Computed values

CuPSe3 [#136] by r2SCAN shifted to the HSE06 gap → calculated onset above band gap 0.11 eV, onset of direct absorption at 10 per μm 1.84 eV, direct absorption at 589 nm 15 per μm, efficiency of an ideal solar cell 0.5 μm thick by direct absorption 28.2 %
IrNb3(PO4)6 [#146] by r2SCAN shifted to the HSE06 gap → calculated onset above band gap 0.02 eV, onset of direct absorption at 10 per μm 2.44 eV, direct absorption at 589 nm 0.00 per μm, efficiency of an ideal solar cell 0.5 μm thick by direct absorption 12.7 %